Simulation summary

## NbW2Pd3 in P4/mmm
DFT-r2SCAN results
remark: doubtful
bare c-axis plasma frequency ωp,c: 5.371 eV
ρλ product along [001]: 11.24 10⁻¹⁶ Ω m²

## Zn5InGe in P4/mmm, in the Au5InGe lattice
mBEEF results
calculated E_gap: 0.00 eV

## Ru2NiAl3 in P-3m1
vdW-DF3-opt2 results
atomic volume: 12.9 Å³/atom

## Sr2YFeO6 in Fm-3m
WC results
remark: not the ground state
maximum spin magnetic moment on a single atom: 2.338 μB

## Cd2HgZnSe3S in Pmm2, biaxial ε∥ = +1.2%, (001) plane
SCAN+rVV10 results
atomic volume: 26.1 Å³/atom

## HfZr3Pd2 in P4mm
DFT-r2SCAN results
DOS within ~0.2 eV of EF: 0.660 states/eV per atom

## Fe3Cu3Sb2As in P-6
r²SCAN+rVV10 results
remark: not the ground state
total magnetic moment per atom: 1.01 μB/atom

## Ti6Ru2CoNiCu2 in I4mm
WC results
DOS within ~0.4 eV of EF: 0.976 states/eV per atom